(001)-oriented titanium orthosilicate surface (P-42_1m), 5.7 Å slab; r2SCAN; conduction band minimum below the vacuum level 4.88 eV
CaPb2O2Cl2, In dopant on a Pb site (In_Pb) in a sheet, substitution level 1/10; r2SCAN (remark: doubtful); conduction band minimum below the vacuum level 4.03 eV
(100)-oriented K2CdGeO4 surface (I-4), 5.9 Å slab; r2SCAN; conduction band minimum below the vacuum level 1.81 eV
Ca2In2S5 (P-3m1), sheet, 1 layer; mTASK; conduction band minimum below the vacuum level 3.55 eV
(110)-oriented lithium gallate surface (I-42d), 9.5 Å slab; WC; conduction band minimum below the vacuum level 3.52 eV
(11-20)-oriented Sc4C2SSe surface (P-6m2), 8.6 Å slab; HISS+SOC (remark: doubtful: this k-mesh is coarse for a metal); conduction band minimum below the vacuum level 3.54 eV
(0001)-oriented rhombohedral neodymium oxyfluoride surface (R-3m), 6.5 Å slab; HSE06; conduction band minimum below the vacuum level 1.61 eV
Ag2SiS3 (Cmc21), (100) surface, 5.7 Å film; HSE12s; conduction band minimum below the vacuum level 3.19 eV
WMo2Se4Te2, S dopant on a Se site (S_Se) (site 2 of 4) in a sheet, substitution level 1/12; HSE06 (remark: doubtful); conduction band minimum below the vacuum level 4.03 eV
HfTi2SiO8 (Imm2), (100) surface, 9.6 Å film; r2SCAN; conduction band minimum below the vacuum level 6.05 eV
(110)-oriented potassium peroxide surface (Cmce), 9.6 Å slab; SCAN+rVV10; conduction band minimum below the vacuum level 0.66 eV
(100)-oriented Si7C surface (I-42m), 10.3 Å slab; HISS; conduction band minimum below the vacuum level 4.47 eV
CdHgSSe (P3m1), (11-20) surface, 10.6 Å film; LDA; conduction band minimum below the vacuum level 4.75 eV
(010)-oriented BiAlTe3 surface (P2_1/m), 12.4 Å slab; HISS+SOC; conduction band minimum below the vacuum level 4.54 eV
AgBSe2, two-dimensional (2D) nanosheet; HSE06; conduction band minimum below the vacuum level 3.71 eV
germanium selenide, Al dopant on a Ge site (Al_Ge) in a sheet, 6.25% Al doping; PBEsol (remark: doubtful); conduction band minimum below the vacuum level 3.84 eV
Rb2AgRhCl6, slab model of the (10-10) surface, thickness ≈ 12 Å, indices referred to the ordered cell; mBEEF; conduction band minimum below the vacuum level 3.44 eV
Ag2HgGeS2Se2 (Fmm2), (110) surface, 14.4 Å film; HSE06; conduction band minimum below the vacuum level 5.24 eV
(110)-oriented half-Heusler TiRhSb surface, 8.6 Å slab; PBEsol; conduction band minimum below the vacuum level 4.14 eV
NbS2H (R3m), two-dimensional (2D) nanosheet, 2 monolayers; LDA; conduction band minimum below the vacuum level 4.54 eV
(110)-oriented LiVSi2O6 pyroxene surface, 12.5 Å slab; HISS (remark: doubtful: this k-mesh is coarse for a metal); conduction band minimum below the vacuum level 3.28 eV
(110)-oriented NaAuC2 surface (P4/mmm), 13.1 Å slab; PBEsol+D3; conduction band minimum below the vacuum level 4.00 eV
(110)-oriented CaV3O8 surface (C2/m), 9.3 Å slab; r2SCAN; conduction band minimum below the vacuum level 4.70 eV
InSiS3 (P-31m), two-dimensional (2D) nanosheet, 3 monolayers; MS1; conduction band minimum below the vacuum level 4.29 eV